r2SCAN + Landauer transport gives the bcc Mo Σ17(530)/[001] symmetric tilt GB with Cl solute atoms (substituting for Mo, 3.46 solute atoms per nm²) (remark: this method missed its lab check on pure metals' clean boundaries; the solute changed the boundary's structure; may not be converged) an increase in resistance-area product over the clean boundary of 0.43 fΩ m², a resistance-area product of 1.29 fΩ m², an electron reflection coefficient R (mean) of 60.7 % and a Landauer conductance per unit area of 0.4707 ×10¹⁵ S/m².